formula; symmetry; case; functional; remark; result
methylated amorphous SiO₂ with 2.8 Si-CH₃/nm² and 1.4 OH/nm² (model of SiOCH); -; "(ethylcyclopentadienyl)(pyrrolyl)ruthenium adsorbed on a full inhibitor layer of bis(dimethylamino)dimethylsilane (bound by SiMe2(NMe2)2 + H* → SiC4H12N* + C2H7N; 0.7 per nm²), surface cell area 1.45 nm²"; transition-state theory on optB88-vdW//r2SCAN+rVV10; "not checked against measurements; one patch of a glass that a learned potential made; the slab may have a lower form; with estimated vibrations"; "Arrhenius E_des for intact molecular desorption at 250 °C 0.81 eV; log10 of the first-order rate constant for molecular desorption in s⁻¹ at 150 °C 8.2; log10 of the first-order rate constant for molecular desorption in s⁻¹ at 250 °C 10.1; log10 of the first-order rate constant for molecular desorption in s⁻¹ at 350 °C 11.4"
bare TiN(100); -; "reaction [C2H3O2]* + Ru(dmbd)(CO)3 → [C2H3O2]Ru(dmbd)(CO)2* + CO (Ru(dmbd)(CO)3 = tricarbonyl(2,3-dimethylbutadiene)ruthenium) at a full inhibitor layer of acetic acid (bound by AcOH → C2H3O2* + ½ H2; 5.6 per nm²), 1.78 nm² cell, gas at 10 Pa"; transition-state theory on optB88-vdW//r2SCAN+rVV10; "not checked against measurements; from a constrained structure, not a true saddle; its electronic state is in doubt; with estimated vibrations"; common logarithm of the forward reaction rate coefficient (per second, from the adsorbed state) at 250 °C -29.0
silicon nitride wet-etch step in which aqueous H₃O⁺ breaks the Si-N bond of the model cluster Si(NH₂)₃-NH₂ by acid hydrolysis; -; microsolvated by 3 extra waters, 1 mol/L etchant, associative route, not the most favorable path found; ωB97M-V/C-PCM//B3LYP-D4; "this method missed its lab check; ωB97M-V's Si-N barriers are far below those from measured etch rates"; overall free-energy barrier ΔG‡ (25 °C, largest climb from the reactants or any earlier minimum) 35.1 kJ/mol
BN; F-43m; Ru on B's site, charge +1, no free-carrier scattering; r2SCAN + T-matrix and Boltzmann transport; "this method missed its lab check on dopants that give free carriers; the defect's scattering is probably a little low"; "defect concentration for a 10% reduction in lattice thermal conductivity at 300 K 3.6e+18 cm⁻³; defect concentration for a 50% reduction in lattice thermal conductivity at 300 K 6.6e+19 cm⁻³"
gaseous SiH2(OH2); -; name: aquadihydridosilicon; ωB97M-V//ωB97X-D3(BJ); -; energy change of the cation on relaxation from the neutral geometry -0.74 eV
CC(O)O* on Ru(101̄5); -; -; rev-vdW-DF2; -; "shortest C–Ru bond length between adsorbate and surface 2.03 Å; shortest O–Ru bond length between adsorbate and surface 2.04 Å; C–C bond length in the adsorbate 1.48 Å; adsorbate C–O bond length 1.32 Å"
fourth transition state in the aqueous cleavage of the Si-N bond of SiF3-NHSi(OH)3 (a cluster model of silicon nitride) by HF2⁻; -; "3 further explicit waters, etchant at 1 mol/L, associative path; at this point: Si-N breaks and H transfer"; ωB97M-V/SMD//B3LYP-D4; -; "Si–N(leaving group) Wiberg bond index 0.06; IAO-derived charge of the silicon center 2.04 e; intrinsic atomic orbital (IAO) charge of the departing nitrogen -1.04 e"
rutile SnO2; P42/mnm; -; PBEsol; -; "on-site force constant of O along the softest direction 3.7 eV/Å²; intermediate principal on-site spring constant k_mid of oxygen 15.3 eV/Å²; on-site IFC of O (stiffest axis) 22.7 eV/Å²"
the gas-phase abstraction Pt(CH3)3Cp + OH → Pt(CH2)(CH3)2Cp + H2O; -; -; collision theory for hard spheres 5 Å across; "not checked against measurements; no saddle was found, and the real rate may be far lower"; "upper bound on log10 k_HPL at 100 °C (k in cm³/molecule/s) -9.3; upper bound on log10 k_HPL at 200 °C (k in cm³/molecule/s) -9.2; upper bound on log10 k_HPL at 300 °C (k in cm³/molecule/s) -9.2; upper bound on log10 k_HPL at 400 °C (k in cm³/molecule/s) -9.1"
MnP-type NiSi(010) under a monolayer of hexagonal BN; -; A = 114 Å² per surface cell; r2SCAN; not checked against measurements; "fraction of reflected electrons with conserved in-plane wavevector 1; electron band-switching probability on reflection 0.19"
lone Rh atom on a free-standing 1H-MoS₂ sheet, one layer thick, with Re substituting for one Mo; -; where the atom settles on the sheet; r2SCAN+rVV10; -; "Bader effective charge of Rh, positive for electron loss 0.20 e; Hirshfeld spin population of Rh, N↑ − N↓ 0.00 μ_B; total spin moment M_tot 0 μ_B; shortest Rh–S interatomic distance 2.20 Å; shortest Rh–Re interatomic distance 2.66 Å"
the 180° domain wall on (11-20) in wurtzite ZnO; -; the armchair inversion boundary, at +4% biaxial strain across the polar axis; r2SCAN; not checked against measurements; "domain wall energy 139.1 mJ/m²; areal energy barrier for rigid domain-wall motion by one step 68.4 mJ/m²; polarisation change across the domain wall 135.1 μC cm⁻²"